- Ta3WNi4B4 [Pmn21]: r2SCAN, with independent particles k_film(193 nm) 2.16, n_film(193 nm) 2.15, film thickness required to reach an optical density of 3 at 193 nm 48 nm
- Ag2ZnSiO4 [P21]: r2SCAN, without spin-orbit coupling, over all directions effective mass of electrons 0.40 mₑ
- TlHg3Cd3SnAs3Se12 [P1]: r2SCAN+rVV10 ρ 6.07 g/cm^3, E_hull (compound itself excluded from the hull) 28 meV/atom, energy of cohesion 2.69 eV per atom
- Li3CoTa2O8 [C2/m]: HSE06 calculated smallest direct band-gap energy E_g,dir 3.72 eV, calculated electronic band gap E_g with SOC included 3.70 eV
- NaLaAlSbO6 [R3]: r²SCAN formation energy per atom -2.65 eV per atom
- barium arsenate [R-3m], temperature: 900, bands: hse06, carriers: electrons, doping: 19: AMSET without the carriers' screening of phonons (r2SCAN's bands fitted to HSE06's, with spin-orbit coupling) electron mobility at 900 K (AMSET) 4 cm²/(V s), AMSET electron mobility along the second-best axis at 900 K 4 cm²/(V s), ratio of POP to total scattering rate for electrons in the pristine crystal at T = 900 K 99 %, intrinsic electron–polar-phonon scattering rate at 900 K 949.7 per ps, AMSET-calculated mobility at 900 K for an electron concentration of 10¹⁹ cm⁻³ 4 cm²/(V s), n-type electrical conductivity from AMSET at a carrier density of 10¹⁹ cm⁻³ and T = 900 K 6 S/cm
- Ga2Te3 [I-42d]: HSE06 calculated smallest direct band-gap energy E_g,dir 1.27 eV
- PbCuOSe [P4/nmm], wavelength: 555, thickness: 200: GGA-PBEsol minimum plasma frequency over polarization directions 1.25 eV, plasma frequency anisotropy ω_p,mid/ω_p,max along the principal axes 1, reflectivity at 555 nm 17 %, LSPR quality factor −ε′/ε″ (λ = 555 nm) 0.00, lightness index L* 48, a* -7
- LiMoO2 [P-1]: Boltzmann equation in r2SCAN fraction of the phonon thermal conductivity carried by interband tunneling at room temperature (r2SCAN BTE) 11.37 %, κ_L anisotropy (max/min) at room temperature from the r²SCAN phonon BTE 2.45, 300 K lattice thermal conductivity (LTC) in the lowest-κ direction from r2SCAN Boltzmann transport calculations 2.87 W m-1 K-1, mean relative phonon linewidth at room temperature (BTE, r2SCAN) 4.50 %, BTE-calculated mean phonon thermal conductivity κ_ph at room temperature using the r²SCAN functional 5.18 W m-1 K-1
- scandium arsenate [Cmmm]: r²SCAN ρ 4.82 g/cm^3, E_hull (compound itself excluded from the hull) 154 meV/atom, energy of cohesion 5.36 eV per atom
- ordered LuInTe1.6Se0.4 [R3m]: r2SCAN with the gap of HSE06, with independent particles k_film(365 nm) 2.26, n_film(365 nm) 4.24
- LiAuGa [P63/mmc]: GGA-PBEsol formation energy per atom -0.50 eV per atom
- K2Sb4S7 [R-3m]: r²SCAN (remark: the magnetic order is undecided) largest site-resolved magnetic moment 0.13 μB, μ_0M 0.02 T, absolute spin polarisation at the Fermi level 19 %, E(lowest non-FM order) − E(FM) 2 meV per magnetic atom
- Sc7B8O3 [P-6m2]: r²SCAN ρ 3.99 g/cm^3, E_hull (compound itself excluded from the hull) 21 meV/atom, energy of cohesion 6.48 eV per atom, electronic density of states at the Fermi level N(E_F) 0.22 per eV per atom
- Ba2Ni3N2 [Cmce]: r²SCAN (remark: the magnetic order is undecided) largest site-resolved magnetic moment 0.39 μB, μ_0M 0.10 T, absolute spin polarisation at the Fermi level 2 %, E(lowest non-FM order) − E(FM) 0.0 meV per magnetic atom
- AgCu3O2 [Ibam], temperature: 300: r2SCAN+U c-axis lattice thermal conductivity at room temperature from the Boltzmann transport equation with r2SCAN+U 1.69 W m-1 K-1